Computed values

*Al(CH3)Cl2 → *Al(CH3)Cl + *Cl over Cu(111) was studied in harmonic transition-state theory on r2SCAN+rVV10//rev-vdW-DF2 (remark: the same calculation in rev-vdW-DF2 missed its lab check on barriers), where its log10 of the forward rate constant in s⁻¹ at 200 °C equals 10.4, its log10 of the forward rate constant in s⁻¹ at 300 °C equals 10.8, its log10 of the forward rate constant in s⁻¹ at 400 °C equals 11.2, its lg(k_rev/s⁻¹) at 300 °C, site-normalised, unit coverages equals 11.6 and its log10 of the reaction probability per gas-surface collision at 300 °C equals 0.0.
N on O's site next to a vacancy of Al in alpha-Al2O3 [R-3c] (charge -1, spin 1/2, about C1 symmetry, nucleus: N with 1 O at 1.42 Å and 2 Al at 2.00 to 2.01 Å, part of the defect and with the most spin) was studied in HSE, where its nitrogen-14 hyperfine interaction tensor eigenvalue closest to zero equals 0.71 MHz, its ¹⁴N HFC principal value Aii (second largest in magnitude) equals 2.35 MHz, its ¹⁴N hyperfine A-tensor eigenvalue with the largest absolute value equals 133 MHz and its core-polarization contribution to the ¹⁴N isotropic hyperfine coupling constant equals -43.4 MHz.
Within PBEsol on r2SCAN+rVV10 geometries, a free-standing wurtzite (P6_3mc) AlN(0001) slab with 2 cation layers (2×2 cell, with 3 × (OH⁻ added on the positive face and H⁺ added on the negative face) per 33 Å² cell, faces named by its polarization as cut) (remark: not checked against measurements; the film left that phase as it relaxed, and what it became depends on the search; the phase may yet survive in DFT; sensitive to the arrangement of H) is found to have a vacuum level difference between the polar faces (positive minus negative) of 0.60 eV.
Within r²SCAN, La on Mo's site in a stack of amorphous Al2O3 between Mo(110) electrodes (0.8 Å from the electrode's outer plane at interface 1, at a site bonded to 3 Al + 10 Mo, 8.9×10¹³ per cm²) (remark: one site in one model) is found to have a closest-neighbor bond length of the La atom, to Mo of 2.77 Å and a QTAIM atomic charge of La of 0.90 e.
An ordered alloy with Ge on 1 of 32 Si sites in Si [Fd-3m] (neutral Si31Ge cell of symmetry I-43m, in tension along [111], other stresses relaxed) was studied in GGA-PBEsol (remark: not checked against measurements; earlier instabilities weren't tested), where its ideal tensile strength (ITS, first local maximum in true stress) equals 20.0 GPa, its nominal tensile strain at the stress maximum equals 20 % and its ideal tensile strength change (σ_alloy − σ_host)/σ_host equals -1.0 %.
W segregated at the Σ7 (21-30)[0001] symmetric tilt grain boundary in hcp Ru (one solute atom per 0.61 nm²) was studied in RPBE (remark: the same calculation in r2SCAN missed its lab check), where its lowest segregation energy, referenced to a substitutional site in bulk Ru (negative values favour segregation) equals -0.30 eV.
Within PBEsol on HSE06 geometries, Al on Hf's site next to interstitial H in monoclinic HfO2 [P21/c] (charge -1, spin 1/2, about C1 symmetry, nucleus: Hf with 7 O at 2.05 to 2.36 Å and 1 H at 2.56 Å, with the most spin) (remark: hardly checked against measurements for such a metal; this charge is never the stable one; the orbital term is left out, and may be large; the isotropic part lacks core polarization) is found to have a ¹⁷⁷Hf Fermi contact hyperfine interaction of 0.48 MHz and an axial part (A∥ − A_iso)/2 of the ¹⁷⁷Hf hyperfine tensor of 6.00 MHz.
Within GGA-PBEsol, a single Ag adatom at a step along the close-packed direction of Ag(100) (remark: the same calculation in r2SCAN+rVV10 missed its lab check on metal adatoms) is found to have an Ead at the lower side of the step edge (isolated-atom reference, negative = stable) of -2.834 eV.
Within PBEsol + non-self-consistent spin-orbit coupling on rescaled r2SCAN geometries, a free-standing 0.77 nm thick (100) film of Ir [Fm-3m] (4 atomic layers, with 6.7 Cl atoms/nm² adsorbed in an ordered layer on the top face) is found to have an electronic density of states D(EF) per atom of the conducting material of 1.19 states/(eV atom).
Within transition-state theory on r2SCAN+rVV10, the reaction Mo(CO)6 → MoC6O6* (in which the surface's Si-O bond parts) on SiO2 (amorphous, dried, strained exposed Si, 1.4 free OH/nm²) (1.45 nm² cell, gas at 10 Pa) (remark: this method missed its lab check on sticking probabilities; one patch of a glass that a learned potential made; the product can fall back, so it assumes a further step that takes 1 s; the slab has a lower form; with estimated vibrations) is found to have a log10 of the site-normalised net rate (s⁻¹) at 150 °C, parallel reactions not considered of -9.7, a log10 of the site-normalised net rate (s⁻¹) at 250 °C, parallel reactions not considered of -9.9, a log10 of the site-normalised net rate (s⁻¹) at 350 °C, parallel reactions not considered of -10.4 and a log10 of the site-normalised net rate (s⁻¹) at 450 °C, parallel reactions not considered of -10.7.
the gas-phase reaction CrO2Cl2 → CrO2Cl + Cl was studied in a collision-limit estimate on PBE0-D3(BJ) (remark: not checked against measurements), where its log₁₀ of the upper-bound high-pressure-limit rate coefficient in s⁻¹ at 200 °C equals -13.8, its log₁₀ of the upper-bound high-pressure-limit rate coefficient in s⁻¹ at 300 °C equals -8.4 and its log₁₀ of the upper-bound high-pressure-limit rate coefficient in s⁻¹ at 400 °C equals -4.6.
A bismuth-for-zinc substitution (BiZn) in wurtzite ZnO [P6_3mc] was studied in r²SCAN (remark: this charge state isn't settled), where its net atomic charge of Bi from Bader analysis, defect charge state +2 equals 2.06 e.